| Formula | Space group | Theory | Result |
|---|---|---|---|
| trigonal CaF6SrZn | P-31c | r2SCAN meta-GGA | average Bader volume per Sr atom 17.8 Å³; average Bader volume per Ca atom 11.7 Å³; average Bader volume per Zn atom 8.6 Å³; average Bader volume per F atom 16.7 Å³ |
| hexagonal CoN3Ra3 | P63/m | r2SCAN meta-GGA | average Bader volume per Ra atom 34.4 Å³; average Bader volume per Co atom 14.7 Å³; average Bader volume per N atom 18.3 Å³ |